At the transition-state theory on HSE06-D3(BJ)//r2SCAN+rVV10 level, tetrakis(ethylmethylamido)hafnium adsorbed on a full inhibitor layer of butylphosphonic acid (bound by BuPO3H2 + OH* → PC4H10O3* + H2O; 3.4 per nm²) on a-SiO2 (4.1 OH/nm²) (1.45 nm² of surface per supercell) (remark: not checked against measurements; one patch of a glass that a learned potential made; the slab has a lower form; with estimated vibrations) shows a Arrhenius activation energy of molecular desorption (250 °C) of 0.90 eV, a log10 of the rate constant of molecular desorption in s⁻¹ (150 °C) of 9.7 and a log10 of the rate constant of molecular desorption in s⁻¹ (250 °C) of 11.8.